DFT results

We ran EAM (force field) on Ni$_8$Zr$_5$Ti$_3$ [I4/mmm, No. 139] and found that its shear modulus (Hill average) is 49.64 GPa, its Young's modulus (Hill average) is 132.5 GPa, its highest zone-centre vibration of the computed cell is 285.3 cm⁻¹, its Poisson's ratio (Hill average) is 0.334, its longitudinal speed of sound in a polycrystal is 5.186 km/s and its transverse speed of sound in a polycrystal is 2.587 km/s.